Calculated properties

Calculations on ZnBe3O4 (I-42m) with r²SCAN yield an electron Frohlich coupling of 1.40, an electron polaron binding of 154 meV, an electron polaron mass of 0.59 m_e, a hole Frohlich coupling of 2.79, a hole polaron binding of 313 meV and a hole polaron mass of 3.1 m_e. With r²SCAN, we obtain for chalcopyrite copper aluminum disulfide (I-42d) an electron Frohlich coupling of 0.396, an electron polaron binding of 22 meV, an electron polaron mass of 0.41 m_e, a hole Frohlich coupling of 0.717, a hole polaron binding of 39 meV and a hole polaron mass of 1.3 m_e.